Computed values

crystal	space group	method	CIE 1976 lightness	a* value	CIE 1976 b* coordinate	C*_ab
CaCu5-type YCu5	P6/mmm	r2SCAN	83	1	10	10
Al₂Mo₃W₃	R32, no. 155	r2SCAN	81	-1	2	2
Ta2Ni2Ir	P4/mbm	r2SCAN	76	2	-1	2
ZnIrMo	P4mm, no. 99	r2SCAN	82	-2	-1	2
RhZn2In	I-4m2	r2SCAN	74	0.00	-2	2
Ir₂MnW	P4/mmm, no. 123	r2SCAN	83	-1	0.00	1
ZrTi2Nb	P4/mmm	r2SCAN	76	2	1	2
In₃AgY₂	P3m1, no. 156	r2SCAN	79	2	3	4